Computed values

Formula & Space group & Theory & Result \\
\hline
NiP$_4$ & C2/m & DFT-r2SCAN & imaginary part of the interband dielectric function at 0.5 eV 68; imaginary part of the interband dielectric function at 0.75 eV 34; imaginary part of the interband dielectric function at 1 eV 21; imaginary part of the interband dielectric function at 1.25 eV 17; imaginary part of the interband dielectric function at 1.5 eV 14; imaginary part of the interband dielectric function at 2 eV 12 \\
Ba$_2$CaSe$_3$ & P$\bar{3}$m1 & r2SCAN+rVV10 & V$_{zz}$ at the Ba nucleus -2.58 ×10²¹ V/m²; barium electric field gradient (EFG) asymmetry parameter 0.00; absolute value of the nuclear quadrupole coupling constant of barium 14.7 MHz; highest-frequency Ba NQR line 7.37 MHz; V$_{zz}$ at the Ca nucleus 0.79 ×10²¹ V/m²; calcium electric field gradient (EFG) asymmetry parameter 0.00 \\